DFT results

* Sr2NiO4 (I4/mmm): DFT (PBEsol) calculated E_gap 0.00 eV
* Mn3FeNi2 (P4/mmm): PET-OMat-S (machine-learned potential) GH 59.52 GPa, Hill Young's modulus EH 155.7 GPa, single-crystal elastic constant C11 171.2 GPa, single-crystal elastic constant C12 124.1 GPa, single-crystal elastic constant C13 111.3 GPa, single-crystal elastic constant C33 183.0 GPa
* Ba2SrMnS4O2 (I4/mmm): DFT (r2SCAN) electronic DOS in a window of about ±0.4 eV centered on the Fermi energy 0.598 states/eV per atom, spin polarization around the Fermi energy 50.46 %, maximum local spin moment 2.010 μ_B
* CuBi (Pmma), 2D form, 1 layer thick: DFT (LDA) formation energy per atom 0.15 eV atom⁻¹
* Pd2Al (001) surface (Pnma), thickness t = 15.6 Å: MEAM (force field) E_surf 1.67 J m-2
* AgHgSBr (Pmma), P substituting for S, 1 in 8: PET-OMAD-S (machine-learned potential) (remark: doubtful: it relaxed to a cell whose proportions differ from the given one's by over 8%) ΔE_sub 0.94 eV
* MnIr3Al2 (P-3m1): SCAN+rVV10 magnetization M 0.69 μ_B/atom
* AlPS4 (C2/m), 2D form, 1 layer thick: rVV10 hole conductivity effective mass (directional harmonic mean) 1.212 m₀
* WMo2Cr (110) surface (P4mm), thickness t = 6.5 Å: DFT (PBEsol) electronic DOS in a window of about ±0.2 eV centered on the Fermi energy 0.867 states/eV per atom
* La2CoMnO6 (11-20) surface (R-3), thickness t = 5.5 Å: hybrid DFT (HSE06) magnetization M 0.60 μ_B/atom
* Ti4InSnC2 (P-6m2): DFT (PBEsol) electronic DOS in a window of about ±0.4 eV centered on the Fermi energy 0.418 states/eV per atom
* MgRuGa2 (P21/c): PET-OMat-S (machine-learned potential) incompressibility 93 GPa
* SrVP2O8 (C2/m), Se_{O} defect (site 2 of 3), sublattice concentration 1/24: DFT (PBEsol) length of lattice vector a 8.187 Å, length of lattice vector b 5.184 Å, cell parameter along the c axis 7.430 Å, mean dopant–nearest-neighbour distance 2.136 Å, change in average atomic volume 3.927 %
* In2HfSe3 (P21/m), Pb_{In} defect (6-fold site), sublattice concentration 1/8: rVV10 length of lattice vector a 8.165 Å, length of lattice vector b 3.856 Å, cell parameter along the c axis 10.93 Å, ⟨d⟩ from the doped site to its 6 NNs 3.259 Å, change in average atomic volume -0.084 %
* CaZrP (001) surface (P4/nmm), thickness t = 7.7 Å: rVV10 electronic DOS in a window of about ±0.2 eV centered on the Fermi energy 0.400 states/eV per atom
* In2Al2P3As (P3m1), neutral Al vacancy (next to 1 As and 3 P), 32-atom cell, from the pure elements: hybrid DFT (HSE06) (remark: doubtful: it includes the strain energy of another functional's geometry) formation energy 5.29 eV
* LaNi2In (Pmma), Mg_{In} defect, sublattice concentration 1/8: r²SCAN+rVV10 electronic DOS in a window of about ±0.4 eV centered on the Fermi energy 0.645 states/eV per atom
* Hf4Ti4C5 (R3m), Mo substituting for Ti (3-fold site), 25% Mo: AM05 electronic DOS in a window of about ±0.4 eV centered on the Fermi energy 0.371 states/eV per atom
* HfTa4Si3 (101) surface (I4/mcm), thickness t = 4.5 Å: HISS calculated E_gap 0.00 eV
* padmaite (PdBiSe), (001) facet, thickness t = 6.4 Å: hybrid DFT (HSE06) (remark: doubtful: this k-mesh is coarse for a metal) EA 4.23 eV
* Nb3AlC2N2 (P3m1): HSE12 electronic DOS in a window of about ±0.4 eV centered on the Fermi energy 0.321 states/eV per atom
* Rh8Al5Ga3 (P1): DFT (r2SCAN) V/N 13.8 A^3/atom
* Ag6Al (001) surface (C2/m), thickness t = 12.6 Å: mBEEF (remark: doubtful: it includes the strain energy of another functional's geometry) E_surf 0.84 J m-2
* Hf4BN3 (Pm-3m), V_{N}× defect, periodic cell with 32 atoms: LDA+SOC electronic DOS in a window of about ±0.4 eV centered on the Fermi energy 0.277 states/eV per atom
* β-SrHfS3, Pb_{Sr} defect, sublattice concentration 1/8: AM05 (remark: doubtful: it includes the strain energy of another functional's geometry) ΔE_sub 3.72 eV
* In8Te3Se3S2, 2D form: DFT (PBEsol) EA 4.23 eV
* HgTeSe2, Sb_{Se} defect in a sheet, sublattice concentration 1/24: hybrid DFT (HSE06) length of lattice vector a 4.053 Å, length of lattice vector b 6.792 Å, thickness between the outermost atoms 3.419 Å, mean dopant–nearest-neighbour distance 2.695 Å, ΔA_atom/A_atom 2.344 %
* V15Co (Cmmm), Mn_{V} defect (site 2 of 7), Mn doping level: 3.33%: hybrid DFT (HSE06) (remark: doubtful: it relaxed to a cell whose proportions differ from the given one's by over 8%) electronic DOS in a window of about ±0.4 eV centered on the Fermi energy 0.903 states/eV per atom
* AgAsS (Pnma), As_{S}× defect, periodic cell with 48 atoms: hybrid DFT (HSE06) calculated maximum bandgap in the neighbourhood of the Fermi energy 0.356 eV, calculated occupied-unoccupied gap 0.000 eV
* Hf2TaSe3Te3 (Cm), sheet, 1 layer: r²SCAN+D3(BJ) WF 4.75 eV
* BaVSn2F8 (P-1): hybrid DFT (HSE06) magnetization M 0.25 μ_B/atom
* CdCN2 (R-3m), Mn_{Cd} defect, sublattice concentration 1/13: M08-SO calculated maximum bandgap in the neighbourhood of the Fermi energy 5.788 eV, calculated occupied-unoccupied gap 5.788 eV, net magnetic moment of the simulation cell (spin only) 5 μ_B, maximum local spin moment 4.567 μ_B